First-principles data

rVV10 predicts that Hf5PbSe8 (C2/m) (-1% biaxial strain in the (100) plane) has a D(E) averaged from about 0.4 eV below to about 0.4 eV above EF of 0.467 states/eV per atom, an elastic strain energy of 1.834 meV per atom and an average in-plane stress (tensile positive) of -1.288 GPa.
PBEsol gives BaCa2CuSi2O8 (P-3m1) a D(E) averaged from about 0.4 eV below to about 0.4 eV above EF of 0.179 states/eV per atom, a spin polarisation in the vicinity of the Fermi level of -96.10 % and a largest on-site spin moment of 0.689 μB.
HSE06 predicts that Ru6Cd5P (Immm) (at 10 GPa) has a D(E) averaged from about 0.4 eV below to about 0.4 eV above EF of 0.491 states/eV per atom, a spin polarisation in the vicinity of the Fermi level of -27.72 % and a largest on-site spin moment of 1.439 μB.
HSE06 predicts that Y3ScPt4Ag4 (Cm) (+2.4% uniaxial strain along [100]) has a D(E) averaged from about 0.4 eV below to about 0.4 eV above EF of 0.394 states/eV per atom, an elastic strain energy of 2.537 meV per atom and a tension-positive uniaxial stress of 1.826 GPa.